Simulation summary

r²SCAN+rVV10 predicts that the MoSi-terminated Mo$_3$Si(001)–Ag(111) interface has an interfacial work of separation of 2.61 J/m², a metal–substrate work of adhesion W$_a$ (not exceeding 2σ_metal) of 2.48 J/m², a Young contact angle θ$_Y$ of 0 deg and an interlayer distance at the interface of 2.37 Å.
r²SCAN+rVV10 gives the BaO(001)–Ir(111) interface (remark: this method failed a lab check: a work of adhesion's change between two substrates) an interfacial work of separation of 1.09 J/m², a metal–substrate work of adhesion W$_a$ (not exceeding 2σ_metal) of 1.09 J/m² and a Young contact angle θ$_Y$ of 129 deg.
r²SCAN+rVV10 predicts that the AlN(11$\bar{2}$0)–In(101) interface (remark: this method failed its lab check) has an interfacial work of separation of 1.05 J/m², a metal–substrate work of adhesion W$_a$ (not exceeding 2σ_metal) of 1.03 J/m² and a Young contact angle θ$_Y$ of 0 deg.
r²SCAN+rVV10 predicts that BiScO$_3$(010) (Cc) with a BaSrTi$_2$O$_6$(100) (I4mm) [perovskite (110)] overlayer has an interfacial work of separation of 2.02 J/m² and a minimum atom–atom distance between film and substrate of 1.90 Å.
r²SCAN+rVV10 gives P-62m Pd2Si(10-10) on P42/mnm MgH2(100) (remark: this method failed a lab check: work of separation) an interfacial work of separation of 1.56 J/m².
r²SCAN+rVV10 gives Pb(111) on Mo5Si3(101) (W5Si3 structure) an interfacial work of separation of 1.80 J/m², a metal–substrate work of adhesion W$_a$ (not exceeding 2σ_metal) of 0.93 J/m², a Young contact angle θ$_Y$ of 0 deg and an interlayer distance at the interface of 2.01 Å.
r²SCAN+rVV10 predicts that ScAlN$_2$(110) (Pmc2$_1$) [wurtzite (10-10)] with a SiO$_2$(01$\bar{1}$1) (P3$_2$21) overlayer has an interfacial work of separation of 2.00 J/m², a minimum atom–atom distance between film and substrate of 1.70 Å and an interface dipole of 0.72 eV.
r²SCAN+rVV10 gives Cmc21 Ag2GeS3(100) on I41/amd LuVO4(100) an interfacial work of separation of 0.32 J/m², a minimum atom–atom distance between film and substrate of 2.52 Å and an interface dipole of 0.25 eV.